First-principles data

crystal & symmetry & system & method & remark & result \\
\hline
hydrogen–oxygen-vacancy complex in the vicinity of the Si(001)–SiO$_{2}$ interface & - & at a depth of 0.3 Å in the Si from interface 1 & HSE06 & one site in one model & integrated spin density in charge state +1 0.00 Bohr magnetons; closest-neighbor bond length of the H atom, to Si, charge state +1 1.579 Å; IAO atomic charge of H for the defect in charge state +1 -0.21 e \\
Si2N2O & Cmc21 & Al on Si's site next to P on Si's site, charge +1, spin 1/2, about C1 symmetry, nucleus: N with 2 Si at 1.69 to 1.71 Å and 1 Al at 1.80 Å, 2.88 Å from the atom with the most spin & r²SCAN on HSE06 geometries & in a test radical the isotropic part was over 25% off the all-electron value & isotropic ¹⁴N hfcc 8.32 MHz; dipolar hyperfine coupling T of ¹⁴N (A∥ = A$_{iso}$ + 2T) 4.86 MHz \\
MgZnSe$_{2}$ & P$\bar{4}$m2 & barium on the zinc site (Ba$_{Zn}$), atomically ordered alloy & r²SCAN+rVV10 & - & nearest-neighbour Ba–Se distance, charge state +1 3.04 Å; displacement of Ba from the lattice site in charge state +1 0.44 Å \\
C-type yttrium sesquioxide & - & germanium–hydrogen complex (Ge$_{Y}$–H$_{i}$), charge +1, spin 1/2, on the Y site with 6 O at a mean 2.28 Å, about C1 symmetry, nucleus: O with 1 Ge at 1.82 Å and 3 Y at 2.32 to 2.47 Å, 1.82 Å from the atom with the most spin & DD-PBE0 on HSE06 geometries & this charge is never the stable one & isotropic part of the ¹⁷O hyperfine tensor -42.1 MHz; ¹⁷O dipolar hyperfine coupling T (A∥ = a$_{iso}$ + 2T) -14.0 MHz; C$_{Q}$(¹⁷O) -4.81 MHz; local spin population from Voronoi analysis 0.081 electrons \\
In-Ga-O in the amorphous phase (In:Ga at. ratio 3:1) & - & In atom (bonded to 5 O; to 6 O without the defect; 2.33 Å from the defect) at an O vacancy (charge 0; the missing O was bonded to 3 In and 1 Ga; nearest metals Ga at 1.6 Å, In at 2.0 Å, In at 2.3 Å, In at 2.7 Å and Ga at 3.4 Å) & r²SCAN & not checked against measurements; a learned potential made the glass; it may ionize in a larger cell; with the core hole its sign may differ & initial-state In 1s binding energy relative to the average for indium in the defect-free film 0.12 eV; initial-state indium 1s core-electron binding energy minus that of the same atom without the defect 0.34 eV \\
a free-standing (100) film of 4 cation layers cut from polar orthorhombic (Pca21) Hf0.5Zr0.5O2 & - & polar axis c, Hf and Zr in alternate planes, with 2 H2O taken up on each face per 26 Å² cell & one-shot HSE06 on r²SCAN+rVV10 orbitals and geometries & not checked against measurements & E − E$_{ref}$ (ref.: bulk monoclinic P21/c with isolated H$_{2}$O at 0 K) 69.2 meV per cation \\
a-HfO$_{2}$ on monolayer WSe$_{2}$ & - & O dangling bond (backed by one Hf) with Cl in place of the O (charge 0; 1.2 Å into the amorphous HfO2 from the interface; nearest its centre are Cl at 0.0 Å, Hf at 2.4 Å and O at 3.0 Å) in a stack & PBEsol on HSE06+D3(BJ) geometries & atoms' shifts narrowly missed their lab check; one small model of the interface & initial-state contribution to the defect-induced Hf 4f binding-energy shift of an atom 2.4 Å from the defect's center 0.40 eV; defect-induced initial-state O 1s binding-energy shift for one atom 3.0 Å from the defect center (lower-valued of 2 site types at that distance) -0.21 eV; defect-induced initial-state O 1s binding-energy shift for one atom 3.0 Å from the defect center (higher-valued of 2 site types at that distance) 0.09 eV; initial-state contribution to the defect-induced Se 3d binding-energy shift of an atom 3.2 Å from the defect's center -0.04 eV; initial-state contribution to the defect-induced O 1s binding-energy shift of an atom 3.2 Å from the defect's center -0.05 eV; initial-state contribution to the defect-induced Se 3d binding-energy shift of an atom 3.3 Å from the defect's center -0.01 eV \\
tantalum trialuminide (TaAl$_{3}$) & I4/mmm & D022 structure, uniaxial tension along [100] at a constant hydrostatic pressure of 8 GPa, all other stress components relaxed, stress and strain measured from the hydrostatic state & r²SCAN & past the first instability in r2SCAN & ρv² of the slowest elastic wave at 13.8% elongation 20.4 GPa \\
Cl–H bond scission in HCl* to give Cl* and H* on Si-terminated tetragonal WSi$_{2}$(112) in the presence of 7.2 preadsorbed N per nm² & - & A = 1.24 nm² & harmonic transition-state theory on RPBE//rev-vdW-DF2 & the surface itself rearranges; an adsorbed state may be short-lived; the saddle has no imaginary mode on a rigid slab & log10 of the forward rate constant in s⁻¹ at 200 °C 9.6; log10 of the forward rate constant in s⁻¹ at 300 °C 9.9; log10 of the forward rate constant in s⁻¹ at 400 °C 10.2 \\
isolated Ir adatom on Ag(111) at an A step (square microfacet) & - & - & r²SCAN+rVV10 & this method missed its lab check on metal adatoms; one such structure, met by chance & adsorption energy referenced to the free atom, for the incorporated or reconstructed state -5.289 eV \\
(001)-oriented tetragonal PbZr$_{0.5}$Ti$_{0.5}$O$_{3}$ film (P4mm) sandwiched between shorted oxygen-terminated RuO$_{2}$(101) electrodes & - & 11 cation planes thick, ending in (Zr,Ti)O2, ordered alloy, rutile RuO2 strained to fit the film, abrupt single-domain model & PBEsol with a finer k-mesh on r²SCAN+rVV10 geometries & the same calculation in r2SCAN+rVV10 missed its lab check; the electrode is strained by up to 5.5%; an electrode reconstructed; sensitive to spin; includes any change in the interface's bonding & ferroelectric modulation of the electron barrier height (polarisation away from minus towards the electrode) 1.04 eV \\
a single Pd adatom on Pt(111) & - & - & r²SCAN+rVV10 & the program warned about an electronic state & nearest-neighbor Pt distance at the lowest-energy site 2.57 Å; height above the topmost atom of the clean surface at the most stable adsorption site 1.93 Å; Bader partial charge at the energetically preferred site 0.15 e; size of the adatom's Hirshfeld spin moment at its lowest-energy binding site 0.00 Bohr magnetons; energy in the hcp hollow less that in the fcc hollow 0.175 eV \\
cobalt metal (Co) & P6$_{3}$/mmc & freestanding 1.52-nm-diameter nanowire oriented along the [2$\bar{1}$$\bar{1}$0] direction, 43 atoms per period & r²SCAN on rescaled PBEsol geometries & this method missed its lab check on elements' work functions & electron work function 4.65 eV \\
*CH$_{2}$CN → *CHCN + *H on the Co/Si-terminated CoSi$_{2}$(110) facet & - & - & r²SCAN+rVV10//rev-vdW-DF2 & the same calculation in rev-vdW-DF2 missed its lab check & activation energy (E$_{a}$) relative to the adsorbed reactant state 0.48 eV \\
HF attack on a ZrF$_{3}$-OZr(OH)$_{3}$ cluster representing ZrO$_{2}$ with Zr–O bond rupture in aqueous medium & - & 1 M etchant, 3 more waters treated explicitly, bond from the metal to the incoming group forms first & LC-ωPBE-D3(BJ)/SMD//B3LYP-D4 & this method missed its lab check; the change with temperature is unreliable; the metal has fewer neighbors than in many solids, so may react far more easily than its film; the metal may hold too few waters; ωB97M-V's barriers on metals are below measured ones; forms with a further bridge, which can be much lower, were left out & log10 of the Eyring rate constant per bond (s⁻¹) at 80 °C and 1 M etchant 3.8 \\
4H-carborundum & - & chlorine–gallium complex (Cl$_{C}$–Ga$_{Si}$), 4H polytype, charge -1, spin 1/2, on the hexagonal site of C and the hexagonal site of Si, about C1 symmetry, nucleus: Si with 3 C at 1.83 to 1.84 Å, 1 Cl at 2.45 Å and 3 Si at 2.63 to 2.64 Å, with the most spin & HSE06 & the isotropic part lacks core polarization & isotropic HFCC of ²⁹Si -107 MHz; b(²⁹Si) (A∥ = a + 2b) -43.3 MHz \\